First-principles data

r2SCAN+rVV10 predicts that an orthorhombic (Pca2_1) Hf0.5Zr0.5O2(001) ferroelectric capacitor with Mo(110) electrodes at zero bias (8 cation planes thick, ordered alloy, bcc Mo strained to fit the film, abrupt single-domain model, polarization counted from cubic fluorite, with 1 O removed for each outermost cation at its top interface, polarized toward the top interface) (remark: not checked against measurements; includes any change in the interface's reconstruction) has a relative formation energy ΔEf (stoichiometric interface as zero, O2 reservoir at 0 K, uncorrected) of 4.84 eV per O removed.